Simulation summary

Within DFT-r2SCAN, lithium zinc phosphide (No. 186) is found to have a high-frequency dielectric constant ε∞ of 9.85.
Within DFT-r2SCAN, PbBi2S4 (No. 166) is found to have a high-frequency dielectric constant ε∞ of 12.21.
Within HSE06+D3, LiCd2BrCl4 (No. 160) is found to have a high-frequency dielectric constant ε∞ of 3.18, a lowest Γ-point optical vibrational wavenumber of 20 cm-1, a highest optical phonon frequency for q → 0 including the nonanalytic term of 474 cm-1 and a smallest principal static dielectric constant of 7.45.
AlNb2O2(PO4)3 (No. 1) was studied in DFT-r2SCAN, where its high-frequency dielectric constant ε∞ equals 2.58, its lowest Γ-point optical vibrational wavenumber equals 50 cm-1 and its highest optical phonon frequency for q → 0 including the nonanalytic term equals 1239 cm-1.
TlNbWO6 (Ima2) was studied in DFT-r2SCAN, where its high-frequency dielectric constant ε∞ equals 4.96, its lowest Γ-point optical vibrational wavenumber equals 12 cm-1 and its highest optical phonon frequency for q → 0 including the nonanalytic term equals 980 cm-1.
Ba3Ga3TaSi2O14 (P321) was studied in DFT-r2SCAN, where its high-frequency dielectric constant ε∞ equals 3.31, its lowest Γ-point optical vibrational wavenumber equals 81 cm-1, its highest optical phonon frequency for q → 0 including the nonanalytic term equals 1028 cm-1 and its mean polar phonon frequency equals 147 cm-1.
Within DFT-r2SCAN, Na2ZnSnS4 (I-4) is found to have a high-frequency dielectric constant ε∞ of 4.33, a lowest Γ-point optical vibrational wavenumber of 89 cm-1, a highest optical phonon frequency for q → 0 including the nonanalytic term of 382 cm-1 and a mean polar phonon frequency of 191 cm-1.
CsBiS2 (No. 166) was studied in DFT-r2SCAN, where its high-frequency dielectric constant ε∞ equals 7.01.
rubidium hexafluorobismuthate (No. 148) was studied in DFT-r2SCAN, where its high-frequency dielectric constant ε∞ equals 2.22, its lowest Γ-point optical vibrational wavenumber equals 74 cm-1 and its highest optical phonon frequency for q → 0 including the nonanalytic term equals 582 cm-1.
Cs2KCa2F7 (No. 139) was studied in DFT-HSE06, where its high-frequency dielectric constant ε∞ equals 2.07, its lowest Γ-point optical vibrational wavenumber equals -33 cm-1 and its highest optical phonon frequency for q → 0 including the nonanalytic term equals 484 cm-1.
RbNaSiO3 (No. 4) was studied in DFT-r2SCAN, where its high-frequency dielectric constant ε∞ equals 2.52, its lowest Γ-point optical vibrational wavenumber equals 60 cm-1, its highest optical phonon frequency for q → 0 including the nonanalytic term equals 1094 cm-1 and its mean polar phonon frequency equals 121 cm-1.
Within DFT-r2SCAN, CsTaB2O6 (No. 31) is found to have a high-frequency dielectric constant ε∞ of 3.21, a lowest Γ-point optical vibrational wavenumber of 14 cm-1, a highest optical phonon frequency for q → 0 including the nonanalytic term of 1533 cm-1 and a mean polar phonon frequency of 119 cm-1.